Computed values

| crystal | space group | case | method | remark | axial ¹⁸¹Ta hyperfine coupling b (A∥ = a + 2b) [MHz] |
|---|---|---|---|---|---|
| HfZrO4 | Pc | Al–Ta complex (Al_{Zr}–Ta_{Hf}), polar orthorhombic phase, Hf and Zr in alternate (001) planes, charge +1, spin 1/2, about C1 symmetry, nucleus: Ta with 7 O at 1.93 to 2.22 Å, part of the defect, 3.25 Å from the atom with the most spin | HSE06 | transition-metal guests' couplings missed their lab check; a lower, rearranged state exists; the isotropic part lacks core polarization; in a test radical the isotropic part was over 25% off the all-electron value | 0.32 |